Simulation summary

r2SCAN+rVV10 gives Si$_2$Cl$_6$ on amorphous Al$_2$O$_3$ (7.2 F per nm²) (undissociated, 0.90 molecules/nm²) (remark: one small patch, and a learned potential made the glass; the surface is metastable, as it has a lower form) a surface preparation energy (distortion to the adsorption geometry) of 0.08 eV, a molecular deformation energy on adsorption of 0.11 eV, an adsorbate-surface interaction energy relative to the deformed fragments of -0.95 eV and a non-local dispersion part of the adsorption energy of -0.51 eV.

r2SCAN+rVV10 predicts that tris(N,N'-diisopropylformamidinato)indium adsorbed on α-cristobalite SiO2(101) with 4.9 single silanols per nm² (undissociated, 0.61 molecules/nm²) has a surface preparation energy (distortion to the adsorption geometry) of 0.21 eV, a molecular deformation energy on adsorption of 0.39 eV, an adsorbate-surface interaction energy relative to the deformed fragments of -1.67 eV and a non-local dispersion part of the adsorption energy of -0.80 eV.

r2SCAN+rVV10 predicts that SiMe2Cl2 adsorbed on Si(100)-(2×1), with one Cl on each dimer atom (undissociated, 0.85 molecules/nm²) has a surface preparation energy (distortion to the adsorption geometry) of 0.00 eV, a molecular deformation energy on adsorption of 0.00 eV, an adsorbate-surface interaction energy relative to the deformed fragments of -0.30 eV and a non-local dispersion part of the adsorption energy of -0.22 eV.

r2SCAN+rVV10 predicts that AlMe3 adsorbed on chlorinated monoclinic HfO2(-111), with 2.3 terminal Cl and 6.9 bridging Cl per nm² (undissociated, 0.76 molecules/nm²) has a surface preparation energy (distortion to the adsorption geometry) of 0.04 eV, a molecular deformation energy on adsorption of 0.10 eV, an adsorbate-surface interaction energy relative to the deformed fragments of -0.74 eV and a non-local dispersion part of the adsorption energy of -0.29 eV.